{"compound": "copper cluster (n = 5) on a bare GaAs(110) substrate", "system": "unreacted with the surface", "method": "DFT (PBEsol)", "remark": "the same calculation in r2SCAN+rVV10 missed its lab check; may include a change of the surface itself; an atom lies within the surface; the flat form isn't level", "energy of the heaped or upright form less the flat-lying form [eV]": -0.35}
{"compound": "monoclinic hafnium dioxide", "system": "W_Hf defect, defects of charge +2 at 1×10²⁰ cm⁻³, no scattering by free electrons or holes, mean over crystal directions", "method": "PBEsol (partly with r²SCAN force constants) + T-matrix and Boltzmann transport", "remark": "the same calculation in r2SCAN missed its lab check on dopants that give free carriers; the change in the bonds probably reaches beyond the atoms calculated; the host's anharmonic force constants fit less well than usual", "lattice thermal conductivity at 300 K (with only the defect's mass change) [W/(m K)]": 13.1}
{"compound": "rutile SnO2", "space_group": "P42/mnm", "system": "F on O's site next to Ga on Sn's site, charge 0", "method": "r2SCAN meta-GGA", "remark": "such values missed their lab check", "initial-state O 1s binding-energy shift from the perfect crystal (mean over 2 atoms 3.9 Å from the defect's centre) [eV]": 0.14}
{"compound": "gas-phase ion-pair formation e⁻ + Y(MeCp)2 → Y(MeCp)⁺ + MeCp⁻ + e⁻", "method": "ωB97M-V//ωB97X-D3(BJ)", "remark": "not checked against measurements", "thermochemical threshold energy at 0 K [eV]": 7.91}
{"compound": "transition-state structure for Si diffusing into Al₃Ta(110) (Al termination)", "system": "1.4 Si atoms/nm², between its most stable site on the surface and that 2.15 to 5 Å deep", "method": "rev-vdW-DF2", "remark": "the saddle leads to a state with a displaced host atom", "largest displacement of a host atom [Å]": 1.03, "strain energy of the host lattice [eV]": 4.02}
{"compound": "RuAl", "space_group": "Pm-3m", "system": "(100) surface, outer planes as cut: Ru/Al/Ru/Al at depths of 0.0/1.5/3.0/4.5 Å", "method": "RPBE//rev-vdW-DF2", "remark": "not checked against measurements", "surface energy (at mid-range chemical potentials) [J/m2]": 3.37}
{"compound": "TiN(001)–amorphous ZrO₂–TiN(001) junction", "system": "Ti atom (bonded to 5 N at 2.04 to 2.14 Å; in the electrode's outer plane) in a stack", "method": "PBEsol ΔSCF on r²SCAN geometries", "remark": "atoms' shifts narrowly missed their lab check; one small model of the interface; the stack has a lower, rebuilt form", "core-level Ti 2p3/2 binding energy (from the Fermi level, calibrated to one measured line) [eV]": 455.42, "core-level Ti 2p binding-energy shift (relative to the mean line inside the electrode) [eV]": -0.15, "initial-state part of the Ti 2p shift (relative to the mean line inside the electrode) [eV]": -0.21, "final-state (screening) part of the Ti 2p shift (relative to the mean line inside the electrode) [eV]": 0.06}
{"compound": "CCHC adsorbed on O-precovered Ru(0001) with 3.9 O atoms per nm²", "system": "lateral cell area: 1.02 nm²", "method": "rev-vdW-DF2", "net Bader charge on the adsorbate [e]": -0.81, "work function change on adsorption [eV]": -0.10, "highest harmonic wavenumber of the adsorbate [cm-1]": 3043}
{"compound": "bimolecular gas-phase exchange MoO₂I₂ + Si₂H₆ → MoH(O)₂I + SiH₃SiH₂I", "method": "PW6B95-D3(BJ)//ωB97X-D3(BJ)", "remark": "not checked against measurements", "reaction enthalpy at 298 K [kJ/mol]": 58.1}
{"compound": "β-trisilicon tetranitride", "system": "B_Si defect, charge 0, spin 1/2, about Cs symmetry, nucleus: Si with 4 N at 1.73 to 1.75 Å, 4.13 Å from the atom with the most spin, mean of 2 alike", "method": "DD-PBE0 on HSE06 geometries", "net spin on the atom (in its Voronoi cell) [electrons]": 0.000}
{"compound": "reaction SiH2OCH(CH3)2* → CH3CH(CH3)O* + SiH2* on C54-TiSi2(131)", "method": "non-spin-polarized r²SCAN+rVV10//rev-vdW-DF2", "remark": "the same calculation in rev-vdW-DF2 missed its lab check; these minima needn't be the lowest", "forward barrier from the local minimum just before the transition state [eV]": 0.266, "reverse barrier from the local minimum just after the transition state [eV]": 0.400}
{"compound": "gaseous TiCl3", "system": "name: titanium trichloride", "method": "B2GP-PLYP-D3(BJ)//ωB97X-D3(BJ)", "vertical ionization energy [eV]": 8.96}